DFT results

TaNbMo2 [Imm2, No. 44]
functional: PET-OMat-S (machine-learned potential)
wavenumber of the lowest-lying optical phonon at the Brillouin zone centre (negative if imaginary): 156.0 cm⁻¹